Simulation summary

* (010) As2STe2 surface in #8, thickness t = 5.9 Å: r2SCAN (remark: doubtful: the gap is so narrow that the bands may be crossed or inverted) calculated band-gap energy 0.05 eV
* WMo2S6 in #8, two-dimensional (2D) nanosheet, layer count 2: PBE+D3(BJ) calculated band-gap energy 1.26 eV
* CeHf3O8 in #221: HSE03 calculated band-gap energy 3.46 eV
* (100) β-Ga2O3 surface, thickness t = 18.2 Å: PBE+D3(BJ) calculated band-gap energy 1.94 eV; vs experimental value: bulk Ga2O3 (β, C2/m): optical gap 4.7 eV (single crystal, (100) face, UV transmission)
* (10-10) InN surface, thickness t = 12.4 Å: RPBE calculated band-gap energy 0.25 eV; vs experimental value: bulk InN (P63mc): band gap 0.7 eV (approximate)
* ordered InP0.5As0.25Sb0.25 in #1: revPBE calculated band-gap energy 0.00 eV
* rock salt SrSe: HSE06@PBE calculated band-gap energy 3.08 eV; vs experimental value: band gap 3.81 eV (NaCl type, single crystal, 2 K, indirect, X conduction band to Gamma valence band)
* (001) CaO surface, thickness t = 4.8 Å: PBE calculated band-gap energy 2.57 eV; vs experimental value: bulk CaO (Fm-3m): band gap 7.0 eV